Calculated properties

1. Al2Ge2O7 (C2/m): M11 computed energy band gap 11.85 eV